First-principles data

bare Cu(111), bis(ethylcyclopentadienyl)ruthenium adsorbed on a full inhibitor layer of isopropanol (bound by iPrOH → C3H7O* + ½ H2; 3.4 per nm²), 1.48 nm² cell by transition-state theory on r²SCAN+rVV10 (remark: not checked against measurements; with estimated vibrations) => log10 of the rate constant of molecular desorption in s⁻¹ (150 °C) 12.2
bare W(110) slab, tetrakis(dimethylamido)hafnium adsorbed on a full inhibitor layer of dichlorodimethylsilane (bound by SiMe2Cl2 → SiC2H6* + 2 Cl*; 2.0 per nm²), 1.48 nm² cell by transition-state theory on rev-vdW-DF2//r²SCAN+rVV10 (remark: not checked against measurements; the inhibitors move aside, over an unknown barrier; with estimated vibrations) => log10 of the rate constant of molecular desorption in s⁻¹ (150 °C) 12.8
OH-terminated amorphous SiO2 (4.1 OH nm⁻²), tetrakis(dimethylamido)hafnium adsorbed on a full inhibitor layer of octylphosphonic acid (bound by OctPO3H2 + OH* → PC8H18O3* + H2O; 4.1 per nm²), 1.45 nm² cell by transition-state theory on rev-vdW-DF2//r²SCAN+rVV10 (remark: not checked against measurements; one patch of a glass that a learned potential made; the slab has a lower form; with estimated vibrations) => log10 of the rate constant of molecular desorption in s⁻¹ (150 °C) 12.4
amorphous Si3N4 with 4.3 NH2 and 4.3 NH per nm², tricarbonyl(trimethylenemethane)ruthenium adsorbed on a full inhibitor layer of pinacolborane (bound by HBpin + H* → BC6H12O2* + H2; 1.7 per nm²), 1.16 nm² cell by transition-state theory on r²SCAN+rVV10 (remark: not checked against measurements; one patch of a glass that a learned potential made; the slab has a lower form; with estimated vibrations) => log10 of the rate constant of molecular desorption in s⁻¹ (150 °C) 12.2